| compound | symmetry | system | theory | remark | result | measured |
|---|---|---|---|---|---|---|
| Pt₃Mg₂O₈ | #186 | - | r2SCAN | - | shear modulus G 61 GPa; Young's modulus 161 GPa | - |
| Cu₂B₂Se₃S | #5 | - | r2SCAN | - | bulk modulus 103 GPa | - |
| In₂BaAs₂ | #10 | - | r2SCAN's bands fitted to HSE06's (with spin-orbit coupling) | - | E_CBM − E_VBM of the bands used (HSE06+SOC) 0.61 eV | - |
| Na₂Ni₃P₂O₁₀H₂ | #12 | - | r2SCAN+U | - | E_f -1.9 eV/atom | - |
| Ni₂Ti | #227 | - | PBEsol | - | magnetic moment per atom 0.0 μ_B/atom | - |
| Mo₂Ca₃O₇ | #9 | - | r2SCAN+U | without scattering by spins | κ_L along a at 300 K (BTE, r2SCAN+U) 4.29 W/mK; b-axis κ_L at 300 K from the phonon BTE with r2SCAN+U 5.03 W/mK; r²SCAN+U Boltzmann transport lattice thermal conductivity κ_lat along [001] at 300 K 5.58 W/mK; lattice thermal conductivity along the most conductive direction at 300 K (BTE, r2SCAN+U) 5.58 W/mK; average lattice thermal conductivity of the isotopically pure crystal at 300 K (BTE, r2SCAN+U) 5.00 W/mK | - |
| NbCuO₃F | #2 | - | r2SCAN+U | - | bulk modulus 94 GPa | - |
| MgHo₂ (041) surface | #63 | - | r2SCAN+rVV10 | - | specific surface energy 1.2 J/m2 | - |
| Ta₈NiC₄S₈ | #164 | - | r2SCAN | - | site magnetic moment (max.) 1.31 μB; net magnetization 0.00 T; abs((N_↑ − N_↓)/(N_↑ + N_↓)) at E_F 0.00 %; energy change from FM to the most stable non-FM ordering -10 meV per magnetic atom | - |
| V₆Zn₆Cu₅O₂₆ | #2 | - | r2SCAN+U | - | shear modulus G 43 GPa; Young's modulus 110 GPa | - |
| SnS₂ (stannic sulfide) | #122 | - | r2SCAN | - | crystallographic density D_x 3.49 g/cm^3; energy relative to the most stable decomposition products 82 meV per atom; cohesive energy E_c 3.47 eV/atom | SnS2 (P-3m1): density 4.6 g/cm³ (specific gravity relative to water), cohesive energy 3.49 eV per atom (heats of formation) |
| CsDyZnTe3 | Cmcm | - | r2SCAN | - | κ_lat along the a axis at 300 K from the phonon Boltzmann equation in r2SCAN 1.46 W/mK; κ_ph(300 K) parallel to b from the Peierls–Boltzmann equation at the r²SCAN level 0.34 W/mK; c-axis lattice thermal conductivity at 300 K from the Boltzmann transport equation with r2SCAN 0.82 W/mK; phonon mean free path at 50% cumulative lattice thermal conductivity at 300 K (BTE, r2SCAN) 11.5 nm; direction-averaged phonon thermal conductivity of the isotopically pure crystal at 300 K from the Boltzmann transport equation with r2SCAN 0.88 W/mK; r2SCAN BTE 4ph share of heat-carrying phonon scattering at T = 300 K 15.0 % | - |
| Mg2Cd3Se5 | Cmc21 | - | r2SCAN+rVV10 | - | crystallographic density D_x 4.73 g/cm^3; energy relative to the most stable decomposition products 9 meV per atom; cohesive energy E_c 3.13 eV/atom | - |
| V₃Tl₂O₈ | #100 | - | r2SCAN+U | - | shear modulus G 17 GPa; Young's modulus 46 GPa | - |
| TiHoSi (001) surface | #129 | - | r2SCAN | - | specific surface energy 0.9 J/m2 | - |
| Pt₂LaSi₂ (111) surface | #129 | - | r2SCAN | - | specific surface energy 1.3 J/m2 | - |
| TiPdSi | Pnma | - | r2SCAN | - | volume per atom 15 Å^3/atom | - |
| orthorhombic LaFeO3 | Pnma | double counting: following, bands: pbesol, kelvin: 600, wavelength: 633 | PBEsol+DMFT at 600 K with no U on the anions | - | E_g (paramagnetic, DMFT optics) 2.0 eV; DMFT reflectance at 633 nm 16 %; absorption coefficient at a wavelength of 633 nm from dynamical mean-field theory 0.1 per μm; E(α = 5 μm⁻¹) in DMFT (insulator) 3.2 eV; DMFT solar absorptance of a 200 nm film 10.4 % | - |
| Sn₂Sc | #63 | - | r2SCAN | - | bulk modulus 69 GPa | - |
| diamond cubic Si | Fd-3m | temperature: 300 | Boltzmann equation in r2SCAN | - | mean phonon thermal conductivity at 300 K calculated with the r2SCAN functional 163.1 W/mK; κ_lat along the lowest-conductivity axis (T = 300 K, BTE, r²SCAN) 163.08 W/mK; ratio of maximum to minimum directional lattice thermal conductivity at 300 K from the Boltzmann transport equation with the r2SCAN functional 1.00; average phonon linewidth-to-frequency ratio at 300 K from the Boltzmann transport equation with r2SCAN 0.30 %; ratio of coherence conductivity κ_c to total lattice thermal conductivity κ_L at 300 K (BTE with the r2SCAN functional) 1.00 % | thermal conductivity 150 W/(m K) (diamond cubic, 300 K) |
| triclinic cobalt(II) metavanadate | - | - | HSE06, on the structure from r2SCAN+U, of the electrons alone, at long wavelengths | - | Δn 0.184; refractive index n 2.262 | - |
| rh-diindium trioxide | - | - | r2SCAN+rVV10 | - | crystallographic density D_x 7.29 g/cm^3; energy relative to the most stable decomposition products 16 meV per atom; cohesive energy E_c 4.66 eV/atom | density 7.3115 g/cm³ (α, corundum); In2O3 (Ia-3): cohesive energy 4.46 eV per atom (heats of formation) |
| TlBSe₃ | #9 | - | strained cells' stresses (r2SCAN+rVV10) | - | longitudinal modulus used as AMSET input 45 GPa | - |
| VPdO₃ | #2 | - | r2SCAN+U | - | crystallographic density D_x 5.95 g/cm^3; energy relative to the most stable decomposition products 109 meV per atom | - |
| Al₂CuSe₄ | #121 | - | r2SCAN with the coupling to phonons | - | γ (r2SCAN, with SOC correction if any) 12.00 mJ/(mol K²) | - |
| FeSeO₄ (ferrous selenate) | #63 | - | r2SCAN+U | - | bulk modulus 66 GPa | - |
| GeSbSe | #52 | - | HSE06, with r2SCAN's spin-orbit correction | - | calculated band gap energy E_g of the photodiode material 1.42 eV | - |
| β-dibarium titanate | - | - | r2SCAN+rVV10 | - | shear modulus G 33 GPa; Young's modulus 86 GPa | - |
| CoCrSi₂ | #4 | - | Meep, on r2SCAN | - | polarization extinction ratio (PER) of the wire grid at 365 nm 30.4 dB; wire-grid transmission for the passed polarisation at 365 nm 65 % | - |
| In₃Se₂S₂ | #166 | - | r2SCAN+rVV10 | - | shear modulus G 19 GPa; Young's modulus 50 GPa | - |
| Sn₂Rb₂O₃ | #166 | - | HSE06 | - | calculated min. direct gap 1.65 eV | - |
| In₂GeSe | #122 | - | r2SCAN | - | E_f -0.3 eV/atom | - |